DFT results

Task: estimate the DFT-HSE06 result for TaNb3Co4Si4 in P-43m.
Answer: average volume per atom 14.4 Å^3/atom

Q: What does MACE-MPA-0 (machine-learned potential) give for Cs3BS2O in Pm?
A: The Debye temperature ΘD from the average sound velocity is 82.07 K.

Q: What does DFT-r2SCAN give for CoTa₂ in I4/mcm (-3% biaxial strain in the (001) plane) (remark: without LO-TO splitting)?
A: The highest Γ-point phonon frequency is 316 cm-1.

Task: estimate the DFT-PBEsol result for GaV in Cmcm (on the lattice of TaGa).
Answer: frequency of the lowest Γ-point optical mode (negative values denote imaginary frequencies) 52.08 cm-1

Q: What does SOGGA give for Ca3N2 in P-3m1 (+2.4% biaxial strain in the (10-10) plane, other dimensions held) (remark: without LO-TO splitting)?
A: The highest Γ-point phonon frequency is 395 cm-1.

Task: estimate the DFT-PBEsol result for InRbSe in Cmcm.
Answer: polycrystalline shear modulus in the Voigt-Reuss-Hill approximation 11.37 GPa, polycrystalline Young's modulus (Hill) 29.47 GPa, Voigt-Reuss-Hill Poisson ratio ν_VRH 0.295, longitudinal wave speed cL in a polycrystal 2.889 km/s, transverse acoustic velocity vT in polycrystalline form 1.556 km/s and Debye temperature ΘD from the average sound velocity 161.4 K

Q: What does DFT-PBEsol give for Ru2Cu in P-6m2?
A: The mean density of states in a window of roughly ±0.2 eV centred on EF is 0.840 states/eV per atom, the spin polarisation in the vicinity of the Fermi level is 0.36 % and the largest single-site spin moment (m_max) is 0.344 μ_B.

Task: estimate the DFT-PBEsol result for Cu₂TiCaGe in I-4m2 (remark: without LO-TO splitting).
Answer: highest Γ-point phonon frequency 252 cm-1